Calculated properties

[r2SCAN+rVV10 with HSE06 band edges] P6/mmm YSi2(10-10) on Fddd Ag2SO4(111), fit 2 (remark: this method failed a lab check: a barrier's change between two metals on one substrate): n-type barrier height = 1.36 eV, p-type barrier height = 1.81 eV
[r2SCAN+rVV10 with HSE06 band edges] BaCu2O2 (100)/AlGaAs2 (100) [zincblende (110)], coincidence cell 2: VBO (BaCu2O2 relative to AlGaAs2) = -0.407 eV, CBO (BaCu2O2 relative to AlGaAs2) = 0.427 eV
[r2SCAN+rVV10] PtSe2 (0001)/Cu2HgSiS4 (010) interface (remark: this method failed a lab check: work of separation): interface separation energy = 0.393 J/m^2
[r2SCAN+rVV10 with HSE06 band edges] Si3Ge (110) [diamond structure (100)]/AuI (001): VBO (Si3Ge relative to AuI) = 0.748 eV, CBO (Si3Ge relative to AuI) = -0.529 eV